According to HSE, the phosphorus–lithium complex (PN–LiGa) in wurtzite GaN [P6$_3$mc, #186] (charge +1, spin 1/2, about C1 symmetry, nucleus: Ga with 4 N at 1.93 to 1.99 Å, 3.01 Å from the atom with the most spin) (remark: this charge is never the stable one) has a C$_Q$(⁶⁹Ga) of 16.9 MHz, an asymmetry parameter of the electric-field-gradient (EFG) tensor of 0.49, a N↑ − N↓ in the atom's Voronoi cell of 0.004 electrons, a local s-channel spin population (PAW-sphere projection) of 0.001 electrons, an atomic p spin population ρ$_p$ (PAW sphere) of 0.002 electrons and a N$_d$↑ − N$_d$↓ in the atom's PAW sphere of 0.001 electrons.

At the HSE level, Ga on Al's site next to a vacancy of Al in alpha-Al2O3 [R-3c] (charge -1, spin 1, about C1 symmetry, nucleus: Ga with 6 O at 1.81 to 2.19 Å, part of the defect, 6.56 Å from the atom with the most spin) shows a C$_Q$(⁶⁹Ga) of -18.2 MHz, an asymmetry parameter of the electric-field-gradient (EFG) tensor of 0.65 and a N↑ − N↓ in the atom's Voronoi cell of 0.000 electrons.

At the r²SCAN on HSE06 geometries level, the vacancy–gallium complex (VO–GaHf) in ordered Hf$_{0.5}$Zr$_{0.5}$O$_2$ [Pc, #7] (polar orthorhombic phase, Hf and Zr in alternate (001) planes, charge -2, spin 1/2, on the O site with 2 Hf and 1 Zr at a mean 2.11 Å, about C1 symmetry, nucleus: Ga with 2 O at 1.97 to 2.04 Å, part of the defect, 3.05 Å from the atom with the most spin) shows a C$_Q$(⁶⁹Ga) of -37.9 MHz and a N↑ − N↓ in the atom's Voronoi cell of 0.236 electrons.

At the HSE level, the vacancy–lithium complex (VO–LiGa) in monoclinic Ga$_2$O$_3$ (charge +2, spin 1, on the Ga site with 4 O at a mean 1.84 Å and the O site with 3 Ga at a mean 1.91 Å, about Cs symmetry, nucleus: Ga with 6 O at 1.94 to 2.12 Å, 3.45 Å from the atom with the most spin, mean of 2 alike) shows a C$_Q$(⁶⁹Ga) of -20.1 MHz, an asymmetry parameter of the electric-field-gradient (EFG) tensor of 0.24, a N↑ − N↓ in the atom's Voronoi cell of -0.001 electrons, a local s-channel spin population (PAW-sphere projection) of -0.001 electrons and an atomic p spin population ρ$_p$ (PAW sphere) of -0.001 electrons.